DFT results

formula; symmetry; case; functional; remark; Ω_rel at q = 0 [Å3]; minimum dE_f/dε over defect orientations for biaxial tensile strain in the (001) plane, charge state 0 [meV/%]; maximum dE_f/dε over defect orientations for biaxial tensile strain in the (001) plane, charge state 0 [meV/%]; minimum ∂E_form/∂ε over orientations, uniaxial tension along [110] with lateral relaxation, charge state 0 [meV/%]; highest slope of formation energy vs. tensile strain among defect orientations, uniaxial stress along [110], charge 0 [meV/%]
3C-SiC; F-43m; Al on Si's site next to C on Si's site, in its lowest form at each charge; DD-r2SCAN; not checked against measurements; -5.9; 78; 136; 36; 88